Calculated properties

[rev-vdW-DF2] CaPdAg (Imma) (remark: doubtful: it includes the strain energy of another functional's geometry): formation energy = -0.5 eV per atom